Calculations on a surface O atom (bonded to 2 H and Hf; donating an H bond to Cl; 0.2 Å above the adsorbate-free surface's top heavy atom; one of 2 alike) beside reacted SiCl4 (split into Cl3Si (on Hf and O) and Cl (with no bond to the surface)) on hydroxylated (-111) surface of monoclinic HfO₂ (2.3 terminal OH/nm², 2.3 bridging OH/nm², 2.3 H₂O/nm²) (0.76 nm⁻² coverage) with r2SCAN on r2SCAN+rVV10 geometries (remark: other products may be lower) yield a net Bader charge of the oxygen atom in the ground state of -1.33 e, a final-state partial charge on O from Bader analysis, including the charge of the core hole of -0.84 e and an initial-state O 1s CLS range over like atoms (max − min) of 0.07 eV.
With RPBE//rev-vdW-DF2, we obtain for the reaction Rh(CH₂CHCH₂)(CO)₂* → Rh(CH₂CCH₂)(CO)₂* + H* on Si-terminated MnP-type RhSi(011) (axes b < a < c) precovered with 12.6 Si per nm² (in-plane cell area 1.58 nm²) (remark: the barrier may be too high, as the path starts above the reactants' lowest state; the search may have missed a lower arrangement of the layer) an ETS − E(gas-phase reactant) of 1.51 eV and a transition-state energy relative to that on the clean surface, both referenced to the gas phase of 0.83 eV.
Calculations on the band of the antisymmetric Si-H stretch of SiH3 bonded to Si (one mode per cell) at the reacting site after the step Si2H6(g) → SiH3* + SiH3* (at two bonded surface atoms (bare Si and bare Ge)) on otherwise H-passivated (110) surface of Si (in-plane cell area of 1.3 nm²) with DFT (PBEsol) (remark: the product may have lower forms) yield a wave number (harmonic) of 2133 cm⁻¹.
Calculations on the reaction SiH2Cl2* → SiHCl2* + H* on Si-terminated CoSi2(111) precovered with 2.7 Me-amd per nm² (1.49 nm² cell, Me-amd: N,N'-dimethylacetamidinate) with rev-vdW-DF2 (remark: the layer has a lower arrangement that the search missed) yield a r(Si···H) of the scissile bond in the transition structure of 1.57 Å, an absolute value of the transition-state imaginary frequency, frozen slab of 83 cm⁻¹, a net QTAIM charge on the adsorbate in the transition state of -0.57 e and a zero-point energy contribution to the forward activation barrier of -0.07 eV.
With r2SCAN meta-GGA, we obtain for wurtzite CdSe (P63mc) with Cl on 1.39% of the Se sites (2.4×10²⁰ cm⁻³) (periodic array of neutral dopants, at the undoped r2SCAN+rVV10 lattice, no spin-orbit coupling) (remark: not checked against measurements) a cell volume times rms matrix element of the dopant potential between conduction states separated by 0.30 Å⁻¹ and lying 0.56 eV from the band edge of 120 eV Å³.
With rev-vdW-DF2//r2SCAN+rVV10, we obtain for the reaction In* + 3 F* + 3 Hdmae(g) → In vacancy + In(dmae)3(g) + 3 HF(g) (dmae = 2-dimethylaminoethoxide) at a top In atom (originally bonded to 6 F) on (01-12) surface of InF₃ (surface area of 1.17 nm² per cell) (remark: r2SCAN+rVV10 missed its lab check on which materials etch) an overall energy of reaction per atom etched of 3.56 eV.
With rev-vdW-DF2//r2SCAN+rVV10, we obtain for the reaction ZnEt* → Zn* + Et* (further dissociation; following ZnEt2 → ZnEt* + Et*; the grafted Zn is bonded to three W of the surface) on bare W(110) (1.13 nm² cell) (remark: not checked against measurements) an energy of reaction of -0.03 eV and an E_rxn to the product, at the best site located of -0.55 eV.
With r2SCAN meta-GGA, we obtain for Mg on Ga's site next to N on O's site in beta-Ga2O3 (space group C2/m) (charge 0, on the O site with 3 Ga at 1.84 to 1.94 Å and the Ga site with 6 O at 1.94 to 2.07 Å, atom: Ga with 3 O at 1.84 to 1.88 Å and 1 N at 1.93 Å, 1.9 Å from the defect) a net Bader charge on Ga in the ground state of 1.83 e and a Bader charge difference Δq of Ga (defective minus pristine crystal) of -0.08 e.